First-principles data

Ti in R-3m, +0.8% uniaxial strain along [1-100]
functional: TM
density of states N(E) averaged over approximately EF ± 0.2 eV: 1.195 states/eV per atom
Fermi velocity averaged over the Fermi surface: 2.766 10⁵ m/s

Al₂PtCo₂IrMn₂ in No. 115
functional: AM05
density of states N(E) averaged over approximately EF ± 0.2 eV: 0.345 states/eV per atom
spin polarization P close to the Fermi level: 90.86 %
highest spin moment of any atom: 3.157 μB

SnHg₂PbS₄ in No. 47
functional: optPBE-vdW
density of states N(E) averaged over approximately EF ± 0.2 eV: 0.229 states/eV per atom

Ga₂CoMgCa in No. 123
functional: PBEsol
density of states N(E) averaged over approximately EF ± 0.2 eV: 0.749 states/eV per atom
spin polarization P close to the Fermi level: -0.92 %
highest spin moment of any atom: 0.137 μB

CoRu₇W₂ in No. 156
functional: HSE06
density of states N(E) averaged over approximately EF ± 0.2 eV: 0.609 states/eV per atom
spin polarization P close to the Fermi level: -1.67 %
highest spin moment of any atom: 2.042 μB

fcc Zr
functional: WC
density of states N(E) averaged over approximately EF ± 0.2 eV: 1.426 states/eV per atom
Fermi velocity averaged over the Fermi surface: 5.108 10⁵ m/s

Al₃CuNiPdZr₃ in No. 174, +1.5% equibiaxial strain in (112̄0), other strain components zero
functional: PBEsol
density of states N(E) averaged over approximately EF ± 0.2 eV: 0.632 states/eV per atom
strain energy per atom: 7.220 meV/atom
mean biaxial stress (tension positive): 4.467 GPa

Al₄MnCo₂ in No. 107
functional: PBEsol
remark: not the ground state; doubtful
density of states N(E) averaged over approximately EF ± 0.2 eV: 0.649 states/eV per atom
Voigt–Reuss–Hill shear modulus: 68.90 GPa
polycrystalline Young's modulus (Hill): 178.1 GPa
Poisson's ratio νH in the Hill approximation: 0.293
aggregate compressional wave velocity VP: 6.676 km/s
shear sound speed (polycrystalline): 3.614 km/s

TaCuSi in P63/mmc, on the lattice of HfCuSi
functional: HSE06
density of states N(E) averaged over approximately EF ± 0.2 eV: 0.320 states/eV per atom
Voigt–Reuss–Hill shear modulus: 43.31 GPa
polycrystalline Young's modulus (Hill): 117.1 GPa
elastic constant C11: 205.7 GPa
elastic constant C12: 77.76 GPa
elastic constant C13: 125.2 GPa

TaCo2Ni in I-4m2
functional: PBEsol
density of states N(E) averaged over approximately EF ± 0.2 eV: 0.818 states/eV per atom
Fermi velocity averaged over the Fermi surface: 2.313 10⁵ m/s
spin polarization P close to the Fermi level: -45.86 %
highest spin moment of any atom: 0.900 μB

epsilon-SnAg₃ in No. 59
functional: AM05
density of states N(E) averaged over approximately EF ± 0.2 eV: 0.286 states/eV per atom

Au₅CaSi₂ in No. 71
functional: OFR2
density of states N(E) averaged over approximately EF ± 0.2 eV: 0.310 states/eV per atom

CuSbAs₂ in No. 122, (001) biaxial strain, ε = -1.5%
functional: r2SCAN
density of states N(E) averaged over approximately EF ± 0.2 eV: 0.099 states/eV per atom
strain energy per atom: 3.384 meV/atom
mean biaxial stress (tension positive): -1.476 GPa

HfZr2Ge2 in P3m1
functional: BLYP
density of states N(E) averaged over approximately EF ± 0.2 eV: 0.664 states/eV per atom

Co₂Cu₃Mo in No. 187
functional: LDA
density of states N(E) averaged over approximately EF ± 0.2 eV: 1.096 states/eV per atom
spin polarization P close to the Fermi level: -48.13 %
highest spin moment of any atom: 1.518 μB
orbital moment of the most magnetic element: 0.088 μB

Y4Al5Zn in Amm2
functional: r2SCAN+SOC
density of states N(E) averaged over approximately EF ± 0.2 eV: 0.719 states/eV per atom

Bi-IV, [001] axis strained uniaxially by +1.5%
functional: r2SCAN
density of states N(E) averaged over approximately EF ± 0.2 eV: 0.539 states/eV per atom

Ga₂AgMnTe₄ in No. 121
functional: LDA
density of states N(E) averaged over approximately EF ± 0.2 eV: 0.365 states/eV per atom
spin polarization P close to the Fermi level: -76.60 %
highest spin moment of any atom: 3.704 μB

ordered Cd₂PdGa₀.₅Al₀.₅ in No. 187
functional: PBEsol
density of states N(E) averaged over approximately EF ± 0.2 eV: 0.224 states/eV per atom

Zn₇Pt in No. 225
functional: PBEsol
density of states N(E) averaged over approximately EF ± 0.2 eV: 0.229 states/eV per atom

NiFePt₂ in No. 44
functional: r2SCAN
density of states N(E) averaged over approximately EF ± 0.2 eV: 0.568 states/eV per atom
Fermi velocity averaged over the Fermi surface: 4.331 10⁵ m/s
spin polarization P close to the Fermi level: -50.14 %
highest spin moment of any atom: 3.248 μB

Pd₇V in No. 139, (110) biaxial strain, ε = +2%
functional: r2SCAN
remark: doubtful: the average over energy may be far from the value at the Fermi level itself, and can even change the other way
density of states N(E) averaged over approximately EF ± 0.2 eV: 0.940 states/eV per atom

TiPtSe3Te in Cm, at 1.5 GPa
functional: HSE06
density of states N(E) averaged over approximately EF ± 0.2 eV: 0.071 states/eV per atom

cubic Laves phase LaAl2 in Fd-3m
functional: vdW-DF
density of states N(E) averaged over approximately EF ± 0.2 eV: 0.661 states/eV per atom
Voigt–Reuss–Hill shear modulus: 40.99 GPa
polycrystalline Young's modulus (Hill): 99.28 GPa
elastic constant C11: 119.2 GPa
elastic constant C12: 26.30 GPa
elastic constant C44: 37.71 GPa
measured: C11 144 GPa